DFT results

body-centered cubic Nb(110) deposited on cubic RuSi(110) by r2SCAN+rVV10 → minimum interfacial distance 2.44 Å, interfacial dipole energy -0.56 eV
P4/mmm TiAl(101) on Cmc21 Gd3GaO6(110) by r2SCAN+rVV10 → minimum interfacial distance 1.87 Å, interfacial dipole energy 1.94 eV
Fe2P-type Pd₂Si(101̄0) deposited on monoclinic LuNbO₄(110) by r2SCAN+rVV10 → minimum interfacial distance 1.71 Å, interfacial dipole energy 1.57 eV
hexagonal MoP(101̄0) deposited on hexagonal CaTa₄O₁₁(101̄2) by r2SCAN+rVV10 → minimum interfacial distance 1.63 Å, interfacial dipole energy 0.83 eV
Cu3Au-type HfIr₃(100) deposited on cubic LaP(100) by r2SCAN+rVV10 → minimum interfacial distance 2.35 Å, interfacial dipole energy 1.71 eV
Pnma CoB(210) on I-42d CuInS2(110) by r2SCAN+rVV10 → minimum interfacial distance 2.01 Å, interfacial dipole energy 0.43 eV
MAX-phase Ti₂GaN(0001) deposited on hexagonal CaIn₂P₂(0001) by r2SCAN+rVV10 → minimum interfacial distance 2.80 Å, interfacial dipole energy 0.31 eV
cubic Ba₃SnO(100) deposited on orthorhombic V₂MoO₈(010) by r2SCAN+rVV10 → minimum interfacial distance 2.57 Å, interfacial dipole energy -4.44 eV
TiSi₂(010) (Fddd) deposited on orthorhombic CaBr₂(110) by r2SCAN+rVV10 → minimum interfacial distance 2.66 Å, interfacial dipole energy -0.24 eV
tetragonal Zr₂Ni(101) deposited on rhombohedral LiNbO₃(112̄0) by r2SCAN+rVV10 → minimum interfacial distance 2.02 Å, interfacial dipole energy -1.11 eV
tetragonal Pd₄Se(110) deposited on tetragonal Si₃Ge(112) [diamond structure (110)] by r2SCAN+rVV10 → minimum interfacial distance 2.27 Å, interfacial dipole energy -0.11 eV
monoclinic CuAl(001) deposited on trigonal HfSe₂(0001) by r2SCAN+rVV10 → minimum interfacial distance 2.39 Å, interfacial dipole energy -0.59 eV